Calculated properties

Formula & Case & Method & Remark & Result \\
\hline
bare Ir(111) & reaction O2 → O* + O* (dissociative adsorption), 1.02 nm² cell & RPBE//r2SCAN+rVV10 & r2SCAN+rVV10 missed its lab check on barriers; its electronic state is in doubt & reverse barrier 1.24 eV \\
amorphous SiO$_{2}$ carrying 2.1 O-bound trimethylsilyl groups and 2.1 OH on each square nanometer & etch step (*O)3Si(OH) + HF(g) + H2O(g) → (*O)2SiF(OH) + *OH + H2O(g) (HF breaking the Si-O back bond, with H2O as the proton's relay), Si site with initial Si-O bond lengths of 1.60, 1.61, 1.62 and 1.65 Å, cleavage of the 1.61 Å bond, 1.45 nm² surface cell & HSE06-D3(BJ)//r2SCAN+rVV10 with a CCSD(T) cluster correction & r2SCAN+rVV10 missed its lab check on barriers; a higher saddle may lie on the way; a lower path may exist; one patch of a glass that a learned potential made; one site of one small amorphous model; the product is barely a minimum & reverse barrier (from the adsorbed products) 0.06 eV \\
O-vacancy defect near the interface of an amorphous Al$_{2}$O$_{3}$ film on amorphous SiO$_{2}$ & 6.1 Å into the amorphous SiO2 from interface 1, total charge 0, reaction: among the atoms of Si-Si + HF, a step that breaks F-H and forms Si-H and Si-F & HSE06 hybrid DFT & one path at one site in one model; a more direct path may be much lower; may include a change elsewhere in the stack; not checked against measurements & reverse barrier 4.21 eV \\
(100) surface of LiF & ligand transfer F* + SiCl4 → Cl* + SiFCl3, which hands Cl to a top Li atom (originally bonded to 5 F), 1.18 nm² surface cell & rev-vdW-DF2//r2SCAN+rVV10 & r2SCAN+rVV10 missed its lab check on barriers; a higher saddle may lie on the way; a lower path may exist; the saddle covers only a later part of the step; the saddle covers only part of the step & reverse barrier (from the adsorbed products) 1.09 eV \\
Ga DB backed by three N atoms near the interface of SiO$_{2}$ with the polar faces of Al$_{0.25}$Ga$_{0.75}$N & 0.6 Å into the Al0.25Ga0.75N from interface 1, the metal face, (0001), of Al0.25Ga0.75N against SiO2, total charge 0, reaction: among the atoms of Ga-H + HF, a step that breaks Ga-H and F-H and forms Al-F and H-H & r2SCAN meta-GGA & one path at one site in one model; a more direct path may be much lower; an end point may not be fully relaxed; not checked against measurements & reverse barrier 0.69 eV \\
β-Si$_{3}$N$_{4}$(0001) surface with 6.0 NH$_{2}$ groups and 6.0 NH groups per nm² & etch step (*N)2(*NH)Ti(NH2) + HF(g) → (*N)2(*NH)TiF + NH3(g) (HF replacing NH2; Ti in place of the reacting Si atom), 1.50 nm² surface cell & rev-vdW-DF2//r2SCAN+rVV10 & r2SCAN+rVV10 missed its lab check on barriers; a higher saddle may lie on the way; the saddle covers only a later part of the step; the saddle covers only part of the step & reverse barrier (from the adsorbed products) 0.23 eV \\
a Si dangling bond (backed by three O) near the interface of SiO2 on Si(001) (model 3) & 3.6 Å into the amorphous SiO2 from interface 2, total charge 0, reaction: Si• + H2O → Si-OH + H & LC-ωPBE & one path at one site in one model; the bonds that change differ from those named; the products have a lower arrangement; not checked against measurements & reverse barrier 1.10 eV \\
near-interface trivalent silicon (two Si back bonds, one O back bond), HfO$_{2}$ on Si(001) & 0.4 Å into the Si from interface 1, the upper (001) face of Si against HfO2, total charge 0, reaction: Si• + HCl → Si-Cl + H & RPBE & one path at one site in one model; the released atom ends up bonded, not free; a doubtful saddle; no saddle lies above both ends; more than one step, with one saddle converged; the path dips below its end; the products have a lower arrangement; not checked against measurements & reverse barrier 0.67 eV \\